{"formula": "4H-SiC", "sg": "P63mc", "case": "F on C's site next to vanadium (V, which isn't a vacancy) on Si's site, 4H polytype, charge +2, spin 1, on the hexagonal site of C and the quasi-cubic site of Si, about C1 symmetry, nucleus: Si with 4 C at 1.87 to 1.90 Å, 3.14 Å from the atom with the most spin, mean of 2 alike", "xc": "HSE06", "site spin magnetisation (Voronoi-cell integration) [electrons]": 0.010, "atomic s spin population ρs (PAW sphere) [electrons]": 0.003, "local p-channel spin population (PAW-sphere projection) [electrons]": 0.005}